Calculated properties

| compound | theory | Fe-C distance to the leaving ligand in the reactant [Å] | total Wiberg-Mayer bond order to the leaving ligand | relaxed force constant of the bond that breaks [N/m] | Bader charge on the leaving ligand in the reactant [e] | electronic dissociation energy to unrelaxed fragments [kJ/mol] |
|---|---|---|---|---|---|---|
| gas-phase reaction Fe(CO)4(PEt3) → Fe(CO)3(PEt3) + CO | PBE0-D3(BJ) | 1.767 | 0.83 | 328 | -0.16 | 267 |
| the gas-phase reaction Fe(CO)4(NMe3) → Fe(CO)3(NMe3) + CO | PBE0-D3(BJ) | 1.782 | 0.81 | 282 | -0.26 | 222 |
| gas-phase reaction FeCpI(CO)2 → FeCpI(CO) + CO | PBE0-D3(BJ) | 1.763 | 0.89 | 303 | -0.13 | 166 |